Task: estimate the DD-RSH-CAM with spin-orbit coupling result for Bi₂MgO₄ in C2/m.
Answer: calculated bandgap difference (lowest direct − fundamental, DD-RSH-CAM) 0.50 eV

Q: What does DD-RSH-CAM with spin-orbit coupling give for Cd₃ZnS₄ in P4̄3m?
A: The calculated bandgap difference (lowest direct − fundamental, DD-RSH-CAM) is 0.00 eV.